Simulation summary

compound  method  remark  result
pseudomorphic Au film on Al(111)  rev-vdW-DF2  the same calculation in r2SCAN+rVV10 missed its lab check on wetting  energy per atom to add monolayer 1 from the unstrained bulk metal (negative if it wets) -0.30 eV; energy per atom to add monolayer 2 from the unstrained bulk metal -0.02 eV; energy per atom to add monolayer 3 from the unstrained bulk metal 0.05 eV; change in surface energy from the first monolayer, against the bulk metal -0.68 J/m²; binding energy per atom of the first monolayer against free atoms (positive if bound) 3.67 eV; energy per atom to bury the first monolayer under the substrate's top layer -0.05 eV
pseudomorphic Ni film on Re(0001)  GGA-PBEsol  the same calculation in r2SCAN+rVV10 missed its lab check on wetting  energy per atom to add monolayer 1 from the unstrained bulk metal (negative if it wets) -0.13 eV; energy per atom to add monolayer 2 from the unstrained bulk metal 0.34 eV; energy per atom to add monolayer 3 from the unstrained bulk metal 0.30 eV; change in surface energy from the first monolayer, against the bulk metal -0.31 J/m²; binding energy per atom of the first monolayer against free atoms (positive if bound) 5.58 eV; energy per atom to bury the first monolayer under the substrate's top layer 0.64 eV
pseudomorphic Al film on Ir(111)  r2SCAN+rVV10  this method missed its lab check on wetting  energy per atom to add monolayer 1 from the unstrained bulk metal (negative if it wets) -1.08 eV; energy per atom to add monolayer 2 from the unstrained bulk metal -0.24 eV; energy per atom to add monolayer 3 from the unstrained bulk metal 0.13 eV; change in surface energy from the first monolayer, against the bulk metal -2.72 J/m²; binding energy per atom of the first monolayer against free atoms (positive if bound) 4.82 eV; energy per atom to bury the first monolayer under the substrate's top layer -0.72 eV
pseudomorphic Co film on Cu(110)  r2SCAN+rVV10  this method missed its lab check on wetting; the reference is hcp Co, though this method puts fcc lower  energy per atom to add monolayer 1 from the unstrained bulk metal (negative if it wets) 0.68 eV; energy per atom to add monolayer 2 from the unstrained bulk metal 0.01 eV; energy per atom to add monolayer 3 from the unstrained bulk metal 0.01 eV; change in surface energy from the first monolayer, against the bulk metal 1.22 J/m²
pseudomorphic Ni film on Pt(110)  r2SCAN+rVV10  this method missed its lab check on wetting; the slab's magnetism may be an artefact  energy per atom to add monolayer 1 from the unstrained bulk metal (negative if it wets) -0.41 eV; energy per atom to add monolayer 2 from the unstrained bulk metal 0.71 eV; change in surface energy from the first monolayer, against the bulk metal -0.60 J/m²; binding energy per atom of the first monolayer against free atoms (positive if bound) 5.26 eV
pseudomorphic W on Ir(110)  r2SCAN+rVV10  this method missed its lab check on wetting  energy per atom to add monolayer 1 from the unstrained bulk metal (negative if it wets) -0.11 eV; energy per atom to add monolayer 2 from the unstrained bulk metal 0.59 eV; energy per atom to add monolayer 3 from the unstrained bulk metal 0.33 eV; change in surface energy from the first monolayer, against the bulk metal -0.17 J/m²; binding energy per atom of the first monolayer against free atoms (positive if bound) 8.46 eV; energy per atom to bury the first monolayer under the substrate's top layer -0.72 eV
pseudomorphic Ir film on Ti(0001)  RPBE  the same calculation in r2SCAN+rVV10 missed its lab check on wetting; the slab's magnetism may be an artefact  energy per atom to add monolayer 1 from the unstrained bulk metal (negative if it wets) -0.92 eV; energy per atom to add monolayer 2 from the unstrained bulk metal 1.01 eV; energy per atom to add monolayer 3 from the unstrained bulk metal 0.31 eV; change in surface energy from the first monolayer, against the bulk metal -1.93 J/m²; binding energy per atom of the first monolayer against free atoms (positive if bound) 7.45 eV; energy per atom to bury the first monolayer under the substrate's top layer 0.06 eV
pseudomorphic W film on Mg(0001)  rev-vdW-DF2  the same calculation in r2SCAN+rVV10 missed its lab check on wetting  energy per atom to add monolayer 1 from the unstrained bulk metal (negative if it wets) 3.08 eV; energy per atom to add monolayer 2 from the unstrained bulk metal -0.52 eV; energy per atom to add monolayer 3 from the unstrained bulk metal 1.07 eV; change in surface energy from the first monolayer, against the bulk metal 5.60 J/m²; binding energy per atom of the first monolayer against free atoms (positive if bound) 5.66 eV; energy per atom to bury the first monolayer under the substrate's top layer -1.09 eV
pseudomorphic Ni film on fcc Co(111)  r2SCAN+rVV10  this method missed its lab check on wetting  energy per atom to add monolayer 1 from the unstrained bulk metal (negative if it wets) -0.17 eV; energy per atom to add monolayer 2 from the unstrained bulk metal 0.09 eV; energy per atom to add monolayer 3 from the unstrained bulk metal -0.03 eV; change in surface energy from the first monolayer, against the bulk metal -0.50 J/m²; binding energy per atom of the first monolayer against free atoms (positive if bound) 5.01 eV; energy per atom to bury the first monolayer under the substrate's top layer 0.24 eV
pseudomorphic Ti film on Nb(100)  RPBE  the same calculation in r2SCAN+rVV10 missed its lab check on wetting  energy per atom to add monolayer 1 from the unstrained bulk metal (negative if it wets) -0.44 eV; energy per atom to add monolayer 2 from the unstrained bulk metal 0.20 eV; energy per atom to add monolayer 3 from the unstrained bulk metal 0.09 eV; change in surface energy from the first monolayer, against the bulk metal -0.64 J/m²; binding energy per atom of the first monolayer against free atoms (positive if bound) 5.26 eV; energy per atom to bury the first monolayer under the substrate's top layer 0.59 eV
pseudomorphically strained Zr thin film on an adsorbate-free MgO(100) substrate  GGA-PBEsol  the same calculation in r2SCAN+rVV10 missed its lab check on wetting  energy per atom to add monolayer 1 from the unstrained bulk metal (negative if it wets) 1.18 eV; energy per atom to add monolayer 2 from the unstrained bulk metal -0.25 eV; energy per atom to add monolayer 3 from the unstrained bulk metal 0.10 eV; change in surface energy from the first monolayer, against the bulk metal 2.14 J/m²; binding energy per atom of the first monolayer against free atoms (positive if bound) 5.61 eV
pseudomorphic Mg film on Ta(100)  RPBE  the same calculation in r2SCAN+rVV10 missed its lab check on wetting  energy per atom to add monolayer 1 from the unstrained bulk metal (negative if it wets) -0.65 eV; energy per atom to add monolayer 2 from the unstrained bulk metal 0.01 eV; energy per atom to add monolayer 3 from the unstrained bulk metal 0.01 eV; change in surface energy from the first monolayer, against the bulk metal -0.94 J/m²; binding energy per atom of the first monolayer against free atoms (positive if bound) 1.99 eV; energy per atom to bury the first monolayer under the substrate's top layer 2.43 eV
pseudomorphic Pb on Zr(0001)  GGA-PBEsol  the same calculation in r2SCAN+rVV10 missed its lab check on wetting  energy per atom to add monolayer 1 from the unstrained bulk metal (negative if it wets) -0.77 eV; energy per atom to add monolayer 2 from the unstrained bulk metal 0.25 eV; change in surface energy from the first monolayer, against the bulk metal -1.41 J/m²; energy per atom to bury the first monolayer under the substrate's top layer 0.69 eV
pseudomorphic Co on Rh(110)  r2SCAN+rVV10  this method missed its lab check on wetting; the slab's magnetism may be an artefact; the reference is hcp Co, though this method puts fcc lower  energy per atom to add monolayer 1 from the unstrained bulk metal (negative if it wets) -0.16 eV; energy per atom to add monolayer 2 from the unstrained bulk metal 0.28 eV; change in surface energy from the first monolayer, against the bulk metal -0.25 J/m²
pseudomorphic Re on Ta(100)  r2SCAN+rVV10  this method missed its lab check on wetting  energy per atom to add monolayer 1 from the unstrained bulk metal (negative if it wets) 0.19 eV; energy per atom to add monolayer 2 from the unstrained bulk metal 0.35 eV; energy per atom to add monolayer 3 from the unstrained bulk metal 0.11 eV; change in surface energy from the first monolayer, against the bulk metal 0.29 J/m²; binding energy per atom of the first monolayer against free atoms (positive if bound) 7.77 eV; energy per atom to bury the first monolayer under the substrate's top layer -0.78 eV
pseudomorphic V on Ni(100)  rev-vdW-DF2  the same calculation in r2SCAN+rVV10 missed its lab check on wetting  energy per atom to add monolayer 1 from the unstrained bulk metal (negative if it wets) 0.09 eV; energy per atom to add monolayer 2 from the unstrained bulk metal -0.21 eV; energy per atom to add monolayer 3 from the unstrained bulk metal 0.17 eV; change in surface energy from the first monolayer, against the bulk metal 0.24 J/m²; energy per atom to bury the first monolayer under the substrate's top layer -0.63 eV